Relaxed structures from a DFT study of interstitial H in a stack of monoclinic HfO2(010) between Mo(110) electrodes

They can include metastable forms and reference structures, such as a clean host or a free molecule. Learned potentials proposed many of the starting structures, and made any amorphous part.

A periodic cell (HHf56Mo75O112), relaxed in HSE06:
244
Lattice="10.59 0 0 -1.6816 10.0883 0 0.6864 0.2743 29.7696" pbc="T T T"
Mo 3.656 1.606 0.027
Mo 6.473 2.221 0.005
Mo 9.13 2.861 0.075
Mo 1.248 3.565 0.078
Mo 6.802 7.626 0.051
Mo 1.668 8.884 0.117
Mo 8.999 0.202 0.198
Mo 6.679 4.992 0.178
Mo 1.364 6.323 0.165
Mo 4.947 0.572 2.151
Mo 7.593 1.224 2.177
Mo 2.452 2.57 2.212
Mo 5.154 3.252 2.161
Mo 7.905 3.948 2.179
Mo -0.044 4.578 2.213
Mo 2.724 5.282 2.169
Mo 5.392 5.924 2.187
Mo 8.145 6.67 2.222
Mo 0.237 7.237 2.218
Mo 3.014 7.968 2.165
Mo 5.695 8.638 2.183
Mo 8.427 9.332 2.217
Mo 0.532 9.974 2.191
Mo -0.214 1.903 2.252
Mo 8.849 0.221 4.417
Mo 0.981 0.898 4.396
Mo 3.69 1.578 4.374
Mo 6.407 2.255 4.372
Mo 9.096 2.911 4.409
Mo 1.236 3.592 4.392
Mo 3.936 4.262 4.367
Mo 6.647 4.943 4.396
Mo 9.36 5.591 4.425
Mo 1.485 6.257 4.377
Mo 4.207 6.955 4.377
Mo 6.923 7.624 4.375
Mo -0.962 8.303 4.442
Mo 1.753 8.965 4.355
Mo 4.457 9.642 4.399
Mo 2.949 7.931 6.521
Mo 4.933 0.534 6.565
Mo 7.635 1.243 6.58
Mo 10.335 1.891 6.607
Mo 2.502 2.592 6.569
Mo 5.187 3.252 6.588
Mo 7.889 3.926 6.624
Mo 0.005 4.602 6.592
Mo 2.707 5.272 6.553
Mo 5.449 5.957 6.588
Mo 0.279 7.307 6.583
Mo 5.671 8.629 6.619
Mo 8.393 9.306 6.63
Mo 0.542 10.011 6.615
Mo 8.106 6.596 6.675
Mo 4.008 7.025 8.618
Mo 8.753 0.185 8.749
Mo 1.137 0.862 8.702
Mo 6.314 2.247 8.674
Mo 9.166 2.837 8.701
Mo 1.36 3.504 8.687
Mo 9.496 5.593 8.713
Mo -0.943 8.277 8.743
Mo 1.775 8.917 8.692
Mo 4.506 9.681 8.736
Mo 3.811 1.677 8.846
Mo 3.905 4.351 8.757
Mo 6.388 5.02 8.883
Mo 1.389 6.157 8.897
Mo 7 7.615 8.867
O 3.484 8.515 10.216
O 9.349 4.21 10.308
O 0.359 9.237 10.264
O 6.758 3.499 10.354
O 9.018 1.477 10.452
O 6.714 6.256 10.611
O 3.551 1.476 10.821
O 1.426 6.467 10.908
Hf 5.055 7.401 11.213
Hf -0.016 2.666 11.277
Hf 5.181 2.589 11.425
Hf -0.319 7.423 11.358
Hf 2.644 4.958 11.622
Hf 7.884 4.747 11.723
Hf 2.082 9.79 11.745
Hf 7.415 9.922 11.736
O 0.24 0.838 12.171
O 5.492 0.798 12.317
O 4.416 5.883 12.313
O 9.593 5.883 12.372
O 1.272 3.644 12.523
O 5.997 8.542 12.633
O 9.237 3.427 12.81
O 0.711 8.501 12.782
O 8.628 8.512 12.754
O 3.922 3.5 12.855
O 6.573 3.483 12.852
O 3.31 8.502 12.941
O 8.137 0.849 13.188
O 7.1 5.896 13.235
O 2.834 0.798 13.261
O 1.92 5.903 13.327
Hf -0.595 9.883 13.818
Hf 0.135 4.897 13.881
Hf 5.37 4.859 13.917
Hf 4.702 9.854 13.876
Hf 8.078 2.578 14.349
Hf 7.287 7.615 14.3
Hf 2 7.633 14.359
Hf 2.725 2.5 14.462
O 0.857 1.613 14.694
O 5.446 6.629 14.932
O 0.122 6.668 14.903
O 6.413 1.497 14.979
O 9.464 3.993 15.336
O 1.457 4.14 15.335
O 8.701 9.022 15.308
O 4.166 3.931 15.405
O 0.744 9.049 15.443
O 3.444 8.991 15.418
O 6.08 9.002 15.385
O 6.81 3.976 15.452
O 3.925 1.382 15.657
O 9.008 1.56 15.834
O 8.122 6.599 15.823
O 2.827 6.589 15.895
H 2.176 2.352 16.368
Hf 0.246 2.597 16.444
Hf 5.461 2.559 16.471
Hf 4.608 7.606 16.507
Hf -0.693 7.659 16.47
Hf 2.816 4.8 16.907
Hf 8.158 4.835 16.9
Hf 2.067 9.878 16.916
Hf 7.339 9.914 16.88
O 10.805 0.826 17.5
O 9.898 5.906 17.543
O 5.474 0.85 17.602
O 4.601 5.846 17.554
O 5.899 8.51 17.942
O 4.081 3.43 18.04
O 1.397 3.542 18.025
O 6.74 3.452 17.963
O 9.383 3.471 18.016
O 0.609 8.502 17.957
O 8.54 8.515 18.011
O 3.261 8.506 18.066
O 2.836 0.848 18.422
O 8.13 0.832 18.429
O 1.975 5.903 18.45
O 7.253 5.886 18.419
Hf -0.606 9.9 19.049
Hf 5.508 4.842 19.067
Hf 0.194 4.884 19.069
Hf 4.689 9.888 19.086
Hf 2.794 2.595 19.509
Hf 8.112 2.593 19.485
Hf 1.961 7.629 19.517
Hf 7.253 7.628 19.488
O 1.051 1.557 20.126
O 5.49 6.597 20.147
O 6.368 1.542 20.175
O 0.202 6.623 20.158
O 9.52 3.983 20.534
O 8.683 9.016 20.517
O 4.233 3.979 20.57
O 6.882 3.975 20.627
O 0.739 9.034 20.642
O 3.396 9.02 20.575
O 6.039 9.001 20.645
O 1.586 3.983 20.665
O 3.697 1.567 21.049
O 9.015 1.553 21.005
O 8.141 6.594 21.02
O 2.847 6.599 21.069
Hf 0.173 2.606 21.654
Hf 5.471 2.593 21.663
Hf 4.606 7.615 21.687
Hf -0.703 7.651 21.661
Hf 8.168 4.847 22.09
Hf 2.891 4.851 22.129
Hf 2.029 9.892 22.099
Hf 7.321 9.898 22.07
O 10.781 0.83 22.699
O 9.932 5.878 22.717
O 5.469 0.854 22.76
O 4.661 5.867 22.762
O 9.411 3.441 23.147
O 6.777 3.453 23.143
O 1.491 3.482 23.168
O 0.569 8.522 23.163
O 5.85 8.499 23.192
O 8.502 8.495 23.184
O 4.134 3.469 23.28
O 3.214 8.511 23.252
O 8.119 0.796 23.616
O 2.89 0.796 23.689
O 2.028 5.899 23.698
O 7.299 5.885 23.672
Hf 0.23 4.886 24.234
Hf 5.562 4.833 24.298
Hf -0.684 9.905 24.251
Hf 4.618 9.904 24.272
Hf 2.868 2.563 24.695
Hf 8.196 2.556 24.657
Hf 1.878 7.669 24.722
Hf 7.208 7.662 24.695
O 1.107 1.594 25.199
O 0.128 6.646 25.284
O 6.461 1.502 25.391
O 5.445 6.588 25.38
O 9.564 3.987 25.59
O 8.557 9.054 25.665
O 6.968 3.89 25.79
O 3.272 9.042 25.791
O 1.657 3.915 25.941
O 4.345 4.03 25.865
O 0.595 8.991 25.897
O 5.904 8.982 25.917
O 9.262 1.489 26.124
O 3.925 1.66 26.253
O 2.738 6.64 26.336
O 8.033 6.676 26.306
Hf 4.48 7.648 26.822
Hf 0.366 2.549 26.913
Hf 9.756 7.683 26.874
Hf 5.723 2.58 26.993
Hf 8.325 4.824 27.167
Hf 2.995 4.855 27.22
Hf 6.995 10.07 27.253
Hf 1.588 10.157 27.259
O 1.532 1.021 27.641
O 10.052 5.833 27.667
O 7.19 1.299 27.961
O 9.385 3.271 27.952
O 4.553 5.982 28.099
O 6.709 4.079 28.3
O 8.514 9.09 28.362
O 4.954 0.294 28.463
Mo 10.047 6.032 29.636
Mo 5.02 9.977 29.594
Mo 1.72 1.286 29.659
Mo 4.54 4.487 29.714
Mo -0.313 8.557 29.722
Mo 4.994 7.288 29.752

A periodic cell (HHf56Mo75O112), relaxed in HSE06:
244
Lattice="10.59 0 0 -1.6816 10.0883 0 0.6864 0.2743 29.7696" pbc="T T T"
Mo 3.65 1.616 0.02
Mo 6.477 2.223 0.013
Mo 9.131 2.87 0.075
Mo 1.239 3.576 0.066
Mo 6.81 7.627 0.053
Mo 1.686 8.89 0.115
Mo 9.005 0.203 0.193
Mo 6.683 4.997 0.182
Mo 1.374 6.326 0.161
Mo 4.958 0.575 2.154
Mo 7.601 1.227 2.178
Mo 2.461 2.577 2.214
Mo 5.158 3.256 2.166
Mo 7.915 3.954 2.181
Mo -0.035 4.584 2.214
Mo 2.726 5.286 2.171
Mo 5.398 5.929 2.188
Mo 8.154 6.676 2.22
Mo 0.247 7.245 2.217
Mo 3.022 7.973 2.165
Mo 5.704 8.643 2.186
Mo 8.433 9.337 2.221
Mo 0.541 9.982 2.193
Mo -0.207 1.909 2.251
Mo 8.862 0.226 4.422
Mo 0.995 0.905 4.397
Mo 3.7 1.584 4.377
Mo 6.421 2.261 4.375
Mo 9.108 2.916 4.41
Mo 1.246 3.595 4.396
Mo 3.949 4.269 4.373
Mo 6.66 4.948 4.398
Mo 9.375 5.598 4.424
Mo 1.493 6.263 4.384
Mo 4.218 6.957 4.381
Mo 6.933 7.628 4.378
Mo -0.953 8.309 4.438
Mo 1.764 8.97 4.36
Mo 4.469 9.646 4.4
Mo 2.96 7.937 6.526
Mo 4.951 0.542 6.564
Mo 7.646 1.242 6.583
Mo 10.352 1.901 6.619
Mo 2.524 2.598 6.572
Mo 5.199 3.258 6.587
Mo 7.902 3.933 6.617
Mo 0.016 4.606 6.601
Mo 2.715 5.275 6.565
Mo 5.464 5.963 6.594
Mo 0.289 7.313 6.592
Mo 5.686 8.632 6.628
Mo 8.408 9.312 6.629
Mo 0.549 10.012 6.602
Mo 8.129 6.609 6.669
Mo 4.017 7.027 8.63
Mo 1.137 0.88 8.69
Mo 6.345 2.241 8.661
Mo 9.169 2.848 8.708
Mo 1.393 3.515 8.724
Mo 9.508 5.58 8.719
Mo 1.803 8.962 8.694
Mo 4.519 9.683 8.749
Mo 8.775 0.191 8.771
Mo 3.813 1.656 8.829
Mo 3.928 4.345 8.773
Mo 6.468 5.016 8.847
Mo -0.935 8.29 8.757
Mo 1.404 6.176 8.883
Mo 7.026 7.618 8.859
O 6.808 3.491 10.345
O 3.48 8.532 10.252
O 0.396 9.226 10.303
O 9.406 4.198 10.352
O 9.048 1.483 10.499
O 6.747 6.25 10.621
O 3.554 1.48 10.836
O 1.454 6.488 10.931
Hf 0.021 2.655 11.236
Hf 5.108 7.406 11.165
Hf -0.294 7.431 11.329
Hf 5.217 2.572 11.351
Hf 2.681 4.978 11.523
Hf 7.907 4.764 11.678
Hf 2.119 9.764 11.667
Hf 7.425 9.931 11.759
O 5.516 0.776 12.271
O 0.238 0.863 12.277
O 4.418 5.924 12.31
O 9.635 5.881 12.397
O 1.34 3.547 12.628
O 6.004 8.55 12.651
O 3.959 3.53 12.758
O 6.584 3.496 12.837
O 0.717 8.528 12.804
O 8.634 8.518 12.788
O 9.255 3.436 12.851
O 3.302 8.504 12.973
O 8.094 0.862 13.219
O 7.127 5.899 13.247
O 2.887 0.839 13.318
O 1.924 5.836 13.361
Hf -0.571 9.897 13.849
Hf 0.11 4.892 13.862
Hf 5.373 4.892 13.863
Hf 4.668 9.861 13.852
Hf 2.664 2.665 14.144
Hf 8.005 2.605 14.3
Hf 1.987 7.611 14.317
Hf 7.283 7.634 14.274
O 6.212 1.538 14.935
O 0.961 1.588 14.87
O 0.121 6.624 14.929
O 5.435 6.638 14.921
O 4.152 3.912 15.318
O 9.446 3.994 15.347
O 8.693 9.03 15.325
O 1.498 3.977 15.419
O 3.4 9.037 15.443
O 6.05 9.011 15.388
O 6.795 3.987 15.466
O 0.742 9.009 15.467
O 8.911 1.567 15.829
O 8.103 6.61 15.833
O 2.82 6.61 15.898
O 3.481 1.598 15.965
Hf 0.081 2.602 16.44
Hf 5.452 2.611 16.499
Hf -0.716 7.637 16.47
Hf 4.616 7.615 16.485
H 2.95 1.892 16.723
Hf 2.824 4.844 16.901
Hf 8.126 4.857 16.906
Hf 7.304 9.896 16.882
Hf 2.041 9.738 16.959
O 10.737 0.844 17.516
O 4.616 5.841 17.53
O 9.892 5.883 17.547
O 5.417 0.833 17.558
O 1.416 3.438 17.92
O 5.881 8.509 17.937
O 4.053 3.435 18.019
O 6.707 3.45 17.958
O 9.351 3.461 18.013
O 0.6 8.477 17.971
O 8.524 8.511 18.014
O 3.245 8.463 18.086
O 2.788 0.847 18.379
O 8.086 0.833 18.418
O 7.24 5.881 18.433
O 1.968 5.857 18.452
Hf 0.2 4.838 19.065
Hf 5.493 4.85 19.091
Hf -0.642 9.895 19.056
Hf 4.664 9.892 19.086
Hf 2.783 2.577 19.534
Hf 8.09 2.579 19.508
Hf 7.238 7.628 19.507
Hf 1.942 7.594 19.559
O 1.042 1.541 20.132
O 5.468 6.597 20.147
O 6.339 1.54 20.164
O 0.186 6.579 20.151
O 9.511 3.965 20.522
O 8.666 9.005 20.514
O 1.576 3.964 20.629
O 4.219 3.961 20.56
O 6.866 3.968 20.624
O 0.721 9.009 20.63
O 3.375 9.003 20.57
O 6.017 9.002 20.638
O 3.684 1.543 21.035
O 8.994 1.536 20.999
O 8.121 6.585 21.023
O 2.832 6.577 21.073
Hf 0.151 2.594 21.673
Hf 5.453 2.583 21.686
Hf -0.722 7.633 21.675
Hf 4.588 7.614 21.71
Hf 2.877 4.836 22.15
Hf 8.152 4.838 22.112
Hf 2.011 9.875 22.116
Hf 7.301 9.884 22.092
O 10.76 0.818 22.7
O 9.919 5.862 22.714
O 5.454 0.838 22.755
O 4.646 5.853 22.76
O 6.76 3.445 23.14
O 9.392 3.424 23.143
O 1.474 3.476 23.144
O 0.557 8.513 23.153
O 3.203 8.495 23.244
O 5.841 8.493 23.186
O 8.491 8.479 23.175
O 4.119 3.453 23.272
O 8.104 0.792 23.616
O 2.879 0.792 23.68
O 2.021 5.889 23.693
O 7.288 5.875 23.673
Hf 5.552 4.821 24.322
Hf 0.223 4.875 24.255
Hf -0.69 9.897 24.266
Hf 4.608 9.899 24.293
Hf 8.185 2.546 24.686
Hf 2.868 2.552 24.721
Hf 1.87 7.654 24.741
Hf 7.2 7.652 24.715
O 1.102 1.591 25.196
O 0.121 6.639 25.276
O 6.447 1.496 25.392
O 5.437 6.581 25.378
O 9.542 3.988 25.584
O 8.55 9.047 25.654
O 6.95 3.885 25.799
O 3.266 9.032 25.781
O 1.642 3.916 25.92
O 4.322 4.016 25.854
O 0.588 8.984 25.891
O 5.896 8.975 25.912
O 9.255 1.48 26.122
O 3.91 1.643 26.251
O 2.729 6.63 26.334
O 8.023 6.672 26.308
Hf 4.467 7.642 26.836
Hf 0.366 2.545 26.931
Hf 9.747 7.685 26.897
Hf 5.705 2.568 27.029
Hf 2.98 4.84 27.241
Hf 8.312 4.826 27.191
Hf 1.57 10.141 27.286
Hf 6.98 10.068 27.271
O 1.52 1.011 27.638
O 10.049 5.829 27.658
O 9.378 3.27 27.945
O 7.194 1.313 27.958
O 4.545 5.979 28.094
O 6.683 4.084 28.312
O 8.513 9.083 28.35
O 4.959 0.314 28.452
Mo 10.059 6.035 29.634
Mo 5.02 9.987 29.594
Mo 1.719 1.286 29.664
Mo 4.556 4.489 29.709
Mo -0.303 8.554 29.716
Mo 4.997 7.289 29.757
